[rev-vdW-DF2] Mo/Si-terminated tetragonal MoSi2(110) with one Si atom 4.5 Å below the surface replaced by Ir: perpendicular height of iridium measured from the outermost atoms of the clean surface = -4.52 Å, off-site displacement of Ir = 0.20 Å, nearest-neighbor Ir–Si distance = 2.49 Å, nearest-neighbor Ir–Mo distance = 2.56 Å, net Bader charge of Ir = -1.07 e, maximum host-atom displacement = 0.12 Å